DFT results

Crystal & Symmetry & Case & Theory & Calculated gap at face [eV] \\
\hline
Cr2SiO4 & Fddd & (111) surface, ending in Cr over O & r2SCAN+U & 1.88 \\